Computed values

Task: estimate the r²SCAN result for La2MnGa6 [Fm-3m].
Answer: reflectance dip wavelength 570 nm and reflectivity at the bottom of the spectral dip 53 %